Within HSE06 hybrid DFT, SrFeOS [No. 11] is found to have a calculated band gap Eg of 2.65 eV.
Within r2SCAN+U, MnO(SO4) [C2/c] is found to have a per-atom electron population of the occupied Mn(3d) states of 4.8, a centre of gravity of the occupied Mn 3d states with respect to the top of the valence band of -4.28 eV, a per-atom electron population of the occupied S(3p) states of 1.2, a centre of gravity of the occupied S 3p states with respect to the top of the valence band of -7.74 eV, a per-atom electron population of the occupied O(2p) states of 4.8 and a centre of gravity of the occupied O 2p states with respect to the top of the valence band of -4.01 eV.
Within r2SCAN meta-GGA, Pt9CuSb2 [No. 123] is found to have a 450 nm reflectance of 62 %, a 550 nm reflectance of 62 %, a 633 nm reflectance of 63 % and a 650 nm reflectance of 63 %.
CaAu4Zn2Sn [R-3m] was studied in r2SCAN meta-GGA, where its volume-specific absorption cross-section σ_abs/V of a small sphere in H₂O (400–700 nm) equals 12 μm²/μm³ and its volume-specific absorption cross-section σ_abs/V of a small sphere in H₂O (700–1350 nm) equals 2.9 μm²/μm³.
Within r2SCAN meta-GGA, Ni9RuGa2 [No. 123] (remark: metallic, and in good metals electrons carry most of the heat) is found to have a B/G ratio of 2.21, a longitudinal wave speed cL of 5.89 km s⁻¹, a transverse wave speed cT of 3.13 km s⁻¹, an average speed of sound of 3.49 km s⁻¹, a Debye temperature TD of 464 K and a κL,min of 1.3 W/m-K.
Within r2SCAN meta-GGA, Cs3Pr(PO4)2 [No. 164] (remark: 4f levels left out) is found to have an energy above hull (E_hull) of 0.0 meV atom⁻¹ and a calculated density of 4.62 g/cm^3.
Within r2SCAN+U, Ca2CoNpO6 [No. 14] is found to have a mh* (∥ b) of 16 m_0, a hole mass along an axis tilted 22° from [101] of 25 m_0 and a hole mass along an axis tilted 12° from [10−1] of 38 m_0.
Within r2SCAN meta-GGA, YPt3Si [No. 107] is found to have a N(EF) with SOC of 0.47 per eV per atom and a cohesive energy including spin-orbit coupling of 5.97 eV/atom.